HgTe3Zn2 (space group #156) / r2SCAN meta-GGA (remark: without LO-TO splitting) / highest zone-center phonon frequency: 184 cm-1
NiSi2Y2Zn (space group #25), 7.5 GPa / DFT (PBEsol) (remark: doubtful: it relaxed to a cell whose proportions differ from the given one's by over 8%; without LO-TO splitting) / highest zone-center phonon frequency: 389 cm-1
V6PdSb (space group Pm-3) / DFT (PBEsol) (remark: without LO-TO splitting) / highest zone-center phonon frequency: 265 cm-1
AgCl6Na2Y (space group #146) / DFT (PBEsol) (remark: without LO-TO splitting) / highest zone-center phonon frequency: 271 cm-1
V5Mg (space group Cmmm) / DFT (PBEsol) (remark: without LO-TO splitting) / highest zone-center phonon frequency: 379 cm-1
Ba2HfSe4 (space group #139), (001) plane strained biaxially by +1.5% / PBEsol+D3(BJ) (remark: without LO-TO splitting) / highest zone-center phonon frequency: 238 cm-1
Rh5Pb3 (space group Cmmm) / HSE06 hybrid DFT (remark: without LO-TO splitting) / highest zone-center phonon frequency: 208 cm-1
Al4GaP5 (space group #82), (110) plane strained biaxially by +0.5% / DFT (PBEsol) (remark: without LO-TO splitting) / highest zone-center phonon frequency: 433 cm-1
NbSn2Te6 (space group #12) / rVV10 (remark: without LO-TO splitting) / highest zone-center phonon frequency: 172 cm-1
FrRbAg2Te2 (space group P-3m1), +3.38% shear strain between [11-20] and [1-100] / DFT (PBEsol) (remark: without LO-TO splitting) / highest zone-center phonon frequency: 141 cm-1
NbPt2 (space group #139) / MACE-MPA-0 (machine-learned potential) (remark: without LO-TO splitting) / highest zone-center phonon frequency: 181 cm-1
AlHfNb (space group #74) / r2SCAN meta-GGA (remark: without LO-TO splitting) / highest zone-center phonon frequency: 464 cm-1
Hg3S2Te2Zn (space group #25), (001) plane strained biaxially by +2.4% / r2SCAN meta-GGA (remark: without LO-TO splitting) / highest zone-center phonon frequency: 240 cm-1
CdI2-type nickel dioxide / rev-vdW-DF2 (remark: without LO-TO splitting) / highest zone-center phonon frequency: 634 cm-1
Ir2Ru (space group #71) / DFT (PBEsol) (remark: without LO-TO splitting) / highest zone-center phonon frequency: 173 cm-1
S5Sn4 (space group #87), (110) plane strained biaxially by +2.4% / r2SCAN meta-GGA (remark: without LO-TO splitting) / highest zone-center phonon frequency: 217 cm-1
1T-silicon ditelluride (space group #164), (0001) plane strained biaxially by -1.2% / rVV10 (remark: without LO-TO splitting) / highest zone-center phonon frequency: 261 cm-1
LiCdInSe3 (space group Cm), -1.2% biaxial strain in the (001) plane / r2SCAN meta-GGA (remark: without LO-TO splitting) / highest zone-center phonon frequency: 372 cm-1
GeH6Rb2Si (space group #6) / DFT (PBEsol) (remark: without LO-TO splitting) / highest zone-center phonon frequency: 1863 cm-1
Zr3PtSe8 (space group P-3m1), at 6 GPa / rVV10 (remark: without LO-TO splitting) / highest zone-center phonon frequency: 267 cm-1
HfIrSb (space group F-43m), on the lattice of TiIrSb / PET-OMAD-S (machine-learned potential) (remark: without LO-TO splitting) / highest zone-center phonon frequency: 193 cm-1
Au2Mg2P4Sr3 (space group #164) / HSE06 hybrid DFT (remark: without LO-TO splitting) / highest zone-center phonon frequency: 344 cm-1
AlBe2CuTe4 (space group #121), 1.5 GPa / HSE06 hybrid DFT (remark: without LO-TO splitting) / highest zone-center phonon frequency: 490 cm-1
AgSe2Y (space group #12), (010) plane strained biaxially by -1% / DFT (PBEsol) (remark: without LO-TO splitting) / highest zone-center phonon frequency: 206 cm-1